Computed values

GaNaTeO5 (C2/c, No. 15), gap: HSE06, wavelength: 589, thickness: 500
functional: r²SCAN with independent particles and HSE06's gap, at 589 nm
refractive index at 589 nm (for photon energies below the direct gap): 1.807
birefringence Δn at 589 nm for a photon energy below the direct gap: 0.013

Ti3Mg2O8 (P63mc, No. 186), gap: HSE06, wavelength: 589, thickness: 500
functional: r²SCAN with independent particles and HSE06's gap, at 589 nm
refractive index at 589 nm (for photon energies below the direct gap): 2.16
birefringence Δn at 589 nm for a photon energy below the direct gap: 0.256

pyrochlore Y2Hf2O7 (Fd-3m), gap: own, wavelength: 589, thickness: 500
functional: r²SCAN with independent particles and PBE0's gap, at 589 nm
refractive index at 589 nm (for photon energies below the direct gap): 1.965
birefringence Δn at 589 nm for a photon energy below the direct gap: 0.000

Mg3CdSe4 (P-43m), gap: HSE06, wavelength: 589, thickness: 500
functional: r²SCAN+rVV10 with independent particles and HSE06's gap, at 589 nm
refractive index at 589 nm (for photon energies below the direct gap): 2.28
birefringence Δn at 589 nm for a photon energy below the direct gap: 0.000

AuZn2F5 (Cmcm, No. 63), gap: own, wavelength: 589, thickness: 500
functional: r²SCAN with independent particles and r²SCAN0's gap, at 589 nm
refractive index at 589 nm (for photon energies below the direct gap): 1.65
birefringence Δn at 589 nm for a photon energy below the direct gap: 0.007

melilite-type ZnBa2Ge2O7, gap: HSE06, wavelength: 589, thickness: 500
functional: r²SCAN with independent particles and HSE06's gap, at 589 nm
refractive index at 589 nm (for photon energies below the direct gap): 1.76
birefringence Δn at 589 nm for a photon energy below the direct gap: 0.029

orthorhombic perovskite TiCaO3, gap: HSE06, wavelength: 589, thickness: 500
functional: r²SCAN with independent particles and HSE06's gap, at 589 nm
refractive index at 589 nm (for photon energies below the direct gap): 2.314
birefringence Δn at 589 nm for a photon energy below the direct gap: 0.006

PbSr2O4 (Cmce, No. 64), gap: HSE06, wavelength: 589, thickness: 500
functional: r²SCAN with independent particles and HSE06's gap, at 589 nm
refractive index at 589 nm (for photon energies below the direct gap): 2.093
birefringence Δn at 589 nm for a photon energy below the direct gap: 0.048

Rb2Ti4O9 (C2/m), gap: own, wavelength: 589, thickness: 500
functional: r²SCAN with independent particles and r²SCANh's gap, at 589 nm
refractive index at 589 nm (for photon energies below the direct gap): 2.09
birefringence Δn at 589 nm for a photon energy below the direct gap: 0.097

Nb2Sn3ZnO9 (Cm, No. 8), gap: HSE06, wavelength: 589, thickness: 500
functional: r²SCAN with independent particles and HSE06's gap, at 589 nm
refractive index at 589 nm (for photon energies below the direct gap): 2.428
birefringence Δn at 589 nm for a photon energy below the direct gap: 0.069

KAg2AsO4 (I-42m), gap: HSE06, wavelength: 589, thickness: 500
functional: r²SCAN with independent particles and HSE06's gap, at 589 nm
refractive index at 589 nm (for photon energies below the direct gap): 1.927
birefringence Δn at 589 nm for a photon energy below the direct gap: 0.037

TiHf3Pb4O12 (Pm, No. 6), gap: own, wavelength: 589, thickness: 500
functional: r²SCAN with independent particles and r²SCANh's gap, at 589 nm
refractive index at 589 nm (for photon energies below the direct gap): 2.39
birefringence Δn at 589 nm for a photon energy below the direct gap: 0.044

SrV3O7 (Pmmn), gap: own, wavelength: 589, thickness: 500
functional: r²SCAN+U with independent particles and r²SCAN+U's gap, at 589 nm
refractive index at 589 nm (for photon energies below the direct gap): 2.17
birefringence Δn at 589 nm for a photon energy below the direct gap: 0.294

MgBa2H6 (P-3m1, No. 164), gap: G0W0, wavelength: 589, thickness: 500
functional: r²SCAN with independent particles and G0W0's gap, at 589 nm
refractive index at 589 nm (for photon energies below the direct gap): 2.00
birefringence Δn at 589 nm for a photon energy below the direct gap: 0.023

ScYO3 (P63cm, No. 185), gap: HSE06, wavelength: 589, thickness: 500
functional: r²SCAN with independent particles and HSE06's gap, at 589 nm
refractive index at 589 nm (for photon energies below the direct gap): 1.95
birefringence Δn at 589 nm for a photon energy below the direct gap: 0.036

γ-MoBi2O6, gap: HSE06, wavelength: 589, thickness: 500
functional: r²SCAN with independent particles and HSE06's gap, at 589 nm
refractive index at 589 nm (for photon energies below the direct gap): 2.472
birefringence Δn at 589 nm for a photon energy below the direct gap: 0.111

Ba3MgTa2O9 (P-3m1), gap: HSE06, wavelength: 589, thickness: 500
functional: r²SCAN with independent particles and HSE06's gap, at 589 nm
refractive index at 589 nm (for photon energies below the direct gap): 2.073
birefringence Δn at 589 nm for a photon energy below the direct gap: 0.019

Ti3Sr2O8 (C2/m, No. 12), gap: HSE06, wavelength: 589, thickness: 500
functional: r²SCAN with independent particles and HSE06's gap, at 589 nm
refractive index at 589 nm (for photon energies below the direct gap): 2.09
birefringence Δn at 589 nm for a photon energy below the direct gap: 0.139

Al4Y2Sr6O15 (C2, No. 5)
functional: an independent-particle absorption spectrum (r²SCAN, shifted to HSE06's gap)
refractive index at 589 nm (for photon energies below the direct gap): 1.79
calculated absorption onset offset E_onset − Eg: 0.34 eV
refractive-index anisotropy at 589 nm: 0.021
refractive index at a wavelength of 589 nm: 1.792

calcite-type InBO3, gap: HSE06, wavelength: 589, thickness: 500
functional: r²SCAN with independent particles and HSE06's gap, at 589 nm
refractive index at 589 nm (for photon energies below the direct gap): 1.809
birefringence Δn at 589 nm for a photon energy below the direct gap: 0.082

hexagonal GaYO3 (P63cm, No. 185), gap: HSE06, wavelength: 589, thickness: 500
functional: r²SCAN with independent particles and HSE06's gap, at 589 nm
refractive index at 589 nm (for photon energies below the direct gap): 1.94
birefringence Δn at 589 nm for a photon energy below the direct gap: 0.007

tetragonal BaO2 (I4/mmm, No. 139), gap: own, wavelength: 589, thickness: 500
functional: r²SCAN with independent particles and r²SCANh's gap, at 589 nm
refractive index at 589 nm (for photon energies below the direct gap): 1.855
birefringence Δn at 589 nm for a photon energy below the direct gap: 0.132

orthorhombic GeS2 (Fdd2, No. 43), gap: HSE06, wavelength: 589, thickness: 500
functional: r²SCAN with independent particles and HSE06's gap, at 589 nm
refractive index at 589 nm (for photon energies below the direct gap): 2.38
birefringence Δn at 589 nm for a photon energy below the direct gap: 0.059

NaZnO3H3 (P42bc, No. 106), gap: HSE06, wavelength: 589, thickness: 500
functional: r²SCAN+rVV10 with independent particles and HSE06's gap, at 589 nm
refractive index at 589 nm (for photon energies below the direct gap): 1.60
birefringence Δn at 589 nm for a photon energy below the direct gap: 0.016